Calculated properties

Ag3SbTe4 (C2/m), neutral antisite Ag on the Te sublattice (Ag_Te) (next to 4 Ag and 2 Sb), 24-atom supercell, referenced to the pure elements by PET-MAD-S 1.6 (machine-learned potential) -> defect formation enthalpy ΔHf 0.77 eV
scandium copper oxide ScCu2O4 (C2/c), Mg on the Sc site (Mg_Sc), 1 in every 4 substituted by GAM -> spin polarization around the Fermi energy 13.63 %, total spin moment ms of the cell 1.583 μ_B, largest local magnetic moment (spin contribution) 0.291 μ_B
ruthenium gallium germanide Ru6GaGe (P-6m2) by PBEsol -> maximum zone-centre vibrational frequency of the computational cell 259.4 1/cm
SbP5 (Cm), Ge on the P site (Ge_P) (site 2 of 5), 1 in every 30 substituted by rVV10 -> substitutional energy 0.03 eV